Computed values

optB88-vdW//rev-vdW-DF2 run on step Ir(1,3-CHD)* + O* ⟶ Ir(cyclo[CH2CHCHCHCHCH])* + OH* on the (100) surface of Ir, chd: 1,3-cyclohexadiene (remark: this method puts whole depositions too far uphill) finished: energy of reaction with all species adsorbed separately = -0.38 eV
optB88-vdW//rev-vdW-DF2 run on reaction Al(N(CH3)2)2(acac)* → Al(N(CH3)2)2* + acac* on Al/Cu-terminated θ-CuAl2(101), acac: acetylacetonate (remark: this method puts whole depositions too far uphill) finished: energy of reaction with all species adsorbed separately = 0.55 eV
r2SCAN+rVV10//rev-vdW-DF2 run on Rh(100): cyclo[C(CH3)(O)CHCCHCH]* → cyclo[C(CH3)(O)CHCCCH]* + H* (remark: not checked against measurements) finished: energy of reaction with all species adsorbed separately = 0.07 eV
optB88-vdW//rev-vdW-DF2 run on the reaction Al(CH3)3* → Al(CH3)2* + CH3* on Al/Ru-terminated RuAl(110) (remark: this method puts whole depositions too far uphill) finished: energy of reaction with all species adsorbed separately = -0.26 eV